Ru(0001) slab with an ordered (2×2) overlayer of O adatoms in threefold hcp positions (¼ monolayer), surface Ru atom (bonded to H, O and 9 Ru; 1.1 Å below the adsorbate-free surface's top heavy atom) beside the adsorbed product of the step RuCp2 → C10H9Ru* + H* (RuCp2 dissociates at a C-H bond of a ring), adsorbate coverage of 0.99 per nm²
functional: r2SCAN on r2SCAN+rVV10 geometries
remark: the product may have lower forms
ground-state q_Bader(Ru): 0.27 e
q_Bader(Ru) with the core hole (hole charge included): -0.05 e

monoclinic HfO2 [P2_1/c, #14], Al_Hf-H_i associate, total spin moment of 1 μB in the -1 charge state and 0 μB in the -2 charge state, with a metastable structure in the -1 charge state
functional: DFT-HSE06
remark: one charge is never the lowest (negative U); it has rearranged away from the named sites; such values missed their lab check
Franck–Condon energy EFC in final charge state -1, from the ground-state geometry of initial charge state -2: 1.62 eV
Franck–Condon energy EFC in final charge state -2, from the ground-state geometry of initial charge state -1: 1.97 eV

the gas-phase ion-pair formation e⁻ + GeFI → GeI⁺ + F⁻ + e⁻
functional: CCSD(T)//ωB97X-D3(BJ)
remark: not checked against measurements
thermochemical reaction threshold ΔE(0 K): 9.10 eV

4H-SiC, Cr_Si, 4H polytype, charge -2, spin 2, on the quasi-cubic site of Si, about C3v symmetry, nucleus: Cr with 4 C at 2.05 to 2.07 Å, part of the defect and with the most spin
functional: DFT-HSE06
site spin magnetisation (Voronoi-cell integration): 3.396 electrons
atomic s spin population ρs (PAW sphere): 0.032 electrons
site-projected net spin of p character (PAW sphere): 0.068 electrons
d-orbital spin population in the atom's PAW sphere: 3.158 electrons

second transition state in the aqueous cleavage of the Si-Si bond of SiH2(SiH3)-SiH3 (a cluster model of silicon) by NH3, 3 further explicit waters, etchant at 1 mol/L, direct path with no adduct; at this point: 2 H transfers
functional: ωB97M-V/SMD//B3LYP-D4
partial charge on the central Si from IAO population analysis: 0.73 e
IAO charge on the leaving Si: 0.01 e

Cu(111) (clean surface), C atom (bonded to H, C and S; one of 2 alike) of intact adsorbed thiophene, adsorbate coverage of 1.14 per nm²
functional: PBEsol ΔSCF on r2SCAN+rVV10 geometries
remark: its lab check passed, but had no case like this
C 1s core-level binding energy relative to EF (calibrated against one experimental peak): 284.81 eV

amorphous SiO2 with 4.1 OH per nm², C atom (in a molecule with no bond to the surface; bonded to 2 O and C) of intact adsorbed acetic acid, coverage 0.69 per nm²
functional: HSE06 ΔSCF on r2SCAN+rVV10 geometries
remark: its lab check passed, but had no case like this; one small patch, and a learned potential made the glass; the surface is metastable, as it has a lower form
binding energy Eb of the carbon 1s level with respect to the vacuum level of the surface without adsorbates (calibrated to one measured line): 295.57 eV

amorphous mixed oxide of indium, gallium and zinc in the atomic proportions 4:2:3, O atom (neighbours Ga at 1.84 Å (which has 4 O), Ga at 1.84 Å (4 O), Zn at 1.99 Å (4 O)), non-defective cell, melt-quench realization 3
functional: r2SCAN ΔSCF
remark: not checked against measurements; a learned potential made the glass
O 1s chemical shift in binding energy, referenced to the average of all O sites in the defect-free film: 0.63 eV

one Ti atom on free-standing monolayer 1T-ZrS2 with two S vacancies, one in each face and as close as they can be, where it lands, in a periodic sheet of 46 atoms
functional: HSE06+rVV10 on r2SCAN+rVV10 geometries
highest occupied molecular orbital (HOMO) energy with respect to the vacuum on the atom's side of the sheet: -4.87 eV
LUMO energy relative to the vacuum level on the atom's side: -4.42 eV

CHCHCH adsorbed on Si-terminated t-MoSi2(112)
functional: rev-vdW-DF2
remark: this method missed its lab check
reaction energy of formation from gaseous CH4 and gaseous H2: 3.19 eV

ZrAl3(001) surface [I4/mmm, #139], outer planes as cut: Al2/Zr/Al/Al2 at depths of 0.0/2.1/2.2/4.3 Å, axes: 4.0 × 4.0 × 17.3 Å
functional: rev-vdW-DF2
remark: not checked against measurements
γ_surf (at mid-range chemical potentials): 1.62 J/m^2
γ_surf (Al-poor limit): 1.80 J/m^2
γ_surf (Al-rich limit): 1.43 J/m^2

InGaZnO4 (amorphous, low density, 5.24 g/cm³), O atom (bonded to 2 In, 1 Ga and 1 Zn; 3.44 Å from the defect) at interstitial H (charge -1; as H on metal; nearest metals Zn at 1.8 Å, In at 1.9 Å, In at 2.8 Å, Ga at 2.8 Å and In at 3.1 Å)
functional: HSE06 on r2SCAN geometries
remark: such values missed their lab check; a learned potential made the glass; usually not the lowest form at this charge; the sign means little, as η is near 1
¹⁷O C_Q: -2.41 MHz